Task: estimate the r2SCAN result for BiCs<sub>2</sub>SbN<sub>2</sub> (Cm, monoclinic).
Answer: mass per unit volume 4.616 g/cm3, mean distance to the closest neighbouring atom 2.504 angstrom, average distance between Bi and its 3 nearest neighbours 3.093 angstrom and average distance between Sb and its 3 nearest neighbours 3.093 angstrom